Simulation summary

We ran r2SCAN meta-GGA on LaMo3O6 (P-1) (temperature: 300) and found that its lattice thermal conductivity in its best direction at 300 K by the Boltzmann equation in r2SCAN is 12.91 W/(m K), its mean lattice thermal conductivity with one isotope of each element at 300 K by the Boltzmann equation in r2SCAN is 11.24 W/(m K), its share of the heat-carrying phonons' scattering that is by four-phonon collisions at 300 K by the Boltzmann equation in r2SCAN is 2.0 %, its free path beyond which half of the heat is carried at 300 K by the Boltzmann equation in r2SCAN is 51.7 nm, its lattice thermal conductivity along a at 300 K by the Boltzmann equation in r2SCAN is 12.83 W/(m K) and its lattice thermal conductivity along b at 300 K by the Boltzmann equation in r2SCAN is 12.81 W/(m K).
When chalcopyrite MgSnAs2 (I-42d) (temperature: 300) is calculated with r²SCAN+rVV10, the lattice thermal conductivity along c at 300 K by the Boltzmann equation in r2SCAN is 13.36 W/(m K).
We ran r2SCAN meta-GGA on the indium gallium oxide InGa3O6 (Cm) and found that its bulk modulus is 100 GPa.
We ran r2SCAN meta-GGA on Ni2SiO6 (P-31m) and found that its volume is 8.1 Å³/atom.